At the r²SCAN level, YRhSn2 (space group Cmcm, No. 63) shows a bulk elastic modulus of 100 GPa.
At the GGA-PBEsol level, Zr2IrAl3 (space group P6_3/mmc, No. 194) shows a bulk elastic modulus of 153 GPa.
According to r²SCAN, GdMgPt (space group P-62m, No. 189) has a bulk elastic modulus of 88 GPa.
According to r2SCAN+rVV10, BaAs2S4 (space group P2_1/c, No. 14) has a bulk elastic modulus of 30 GPa.